Simulation summary

TlCuO2 (Cmcm), (110) surface, against: TiO2 by band alignment (HSE06, as a correction to r2SCAN+rVV10) => hole barrier Φh from rutile TiO₂ at the HSE06 level -3.41 eV, lower of the electron and hole barriers from rutile TiO₂ at the HSE06 level -3.41 eV